{"compound": "Ba2LiAuAs2", "space_group": "P-6m2", "system": "under biaxial strain of -2% in the (10-10) plane", "method": "HISS+SOC", "E_strain [meV atom⁻¹]": 7.406, "average in-plane stress (tensile positive) [GPa]": -2.283}
{"compound": "B4N3P", "space_group": "Cm", "system": "under biaxial strain of -0.5% in the (001) plane", "method": "vdW-DF2", "E_strain [meV atom⁻¹]": 0.834, "average in-plane stress (tensile positive) [GPa]": -3.255}